crystal  symmetry  system  theory  remark  maximum zone-center phonon frequency (no LO-TO splitting) [cm^-1]
full-Heusler VRu₂Si  -  10 GPa  DFT (LDA)  not the ground state; without LO-TO splitting  332
Li₃UO₄  I4/mmm  -  PBEsol+U  doubtful; without LO-TO splitting  598
Hg₂MgSTe₂  Cm  -  DFT-r2SCAN  without LO-TO splitting  340
Cd3Zn2S4Se  R3m  -  MACE-MPA-0 (machine-learned potential)  without LO-TO splitting  306
CaMg₂H₆  P4/mmm  +2.4% equibiaxial strain in (110), other strain components zero  DFT (LDA)  without LO-TO splitting  1618
LaFeCo₂  R3̄m  -  DFT-r2SCAN  without LO-TO splitting  283
BaLaPt₂Zn₂  P3̄m1  -  MACE-MPA-0 (machine-learned potential)  without LO-TO splitting  166
MnAl₅  P6̄2m  (0001) in-plane biaxial strain of +0.5%  DFT (LDA)  without LO-TO splitting  425
CuIn  P6/mmm  -  SOGGA  without LO-TO splitting  226
Y₂LuAlO  P4/mmm  15 GPa  MACE-MPA-0 (machine-learned potential)  without LO-TO splitting  486
Nb₄CuSn  I422  keeping the Nb₄CuGa lattice  DFT-PBEsol  without LO-TO splitting  335
CuSc₄AlTe₈  P4̄2m  keeping the CuIn₄AlTe₈ lattice  PET-OMat-S (machine-learned potential)  without LO-TO splitting  296
Ti4C2SbAs  P-6m2  -  PET-OMat-S (machine-learned potential)  without LO-TO splitting  562
Ti₂CuAl₉  P3̄m1  -  PET-OMat-S (machine-learned potential)  without LO-TO splitting  362
CuF₃  C2/m  (001) in-plane biaxial strain of -0.8%  HSE06+D3(BJ)  without LO-TO splitting  533
Mg₂CdZnO₄  P4̄m2  +1% [001] uniaxial strain, lateral dimensions fixed  DFT-r2SCAN  without LO-TO splitting  625